compound	symmetry	method	calculated VBM–CBM gap [eV]
tetragonal Ag6SnSb	P4/mmm	LDA (VWN)	0.0